{"compound": "FePt3Ni3", "space_group": "#160", "method": "DFT (PBEsol)", "formation energy [eV/atom]": -0.01}
{"compound": "BaMo3Te3", "space_group": "#176", "method": "DFT (PBEsol)", "formation energy [eV/atom]": -0.62}
{"compound": "Y8RuCu2", "space_group": "#12", "method": "r2SCAN meta-GGA", "formation energy [eV/atom]": -0.19}
{"compound": "RuB", "space_group": "#109", "method": "HSE06 hybrid DFT", "remark": "doubtful: it includes the strain energy of another functional's geometry", "formation energy [eV/atom]": -0.37}
{"compound": "Rb4CdZnSn2", "space_group": "C2/m", "method": "r2SCAN+rVV10", "remark": "doubtful: it includes the strain energy of another functional's geometry", "formation energy [eV/atom]": -0.25}
{"compound": "Sc4TaS2", "space_group": "#63", "method": "PET-MAD-S 1.6 (machine-learned potential)", "formation energy [eV/atom]": -1.00}
{"compound": "SrZnBiH", "space_group": "#156", "method": "DFT-LDA", "remark": "doubtful: it includes the strain energy of another functional's geometry", "formation energy [eV/atom]": -0.58}
{"compound": "Ce2Ni2Al3Si5", "space_group": "#8", "method": "PET-OMat-S (machine-learned potential)", "formation energy [eV/atom]": -0.52}
{"compound": "Zr4PtCu", "space_group": "#97", "method": "r2SCAN+SOC", "remark": "doubtful: it includes the strain energy of another functional's geometry", "formation energy [eV/atom]": -0.49}
{"compound": "TiPtSi2", "space_group": "Pmn21", "method": "PET-OMat-S (machine-learned potential)", "formation energy [eV/atom]": -0.58}
{"compound": "Co6BSn2", "space_group": "#225", "method": "mBEEF", "remark": "doubtful", "formation energy [eV/atom]": 0.00}
{"compound": "TiCo2Al2", "space_group": "#107", "method": "HSE06 hybrid DFT", "remark": "doubtful: it includes the strain energy of another functional's geometry", "formation energy [eV/atom]": -0.33}